Simulation summary

r2SCAN gives Na3As-type lithium phosphide (remark: doubtful: it includes the strain energy of another functional's geometry) an enthalpy of formation of -0.80 eV atom⁻¹.
HSE06 predicts that Al₃PAs₂ [Cm, #8] has a computed largest energy gap near the Fermi level of 2.140 eV and a computed E_gap (HOMO-LUMO) of 2.140 eV.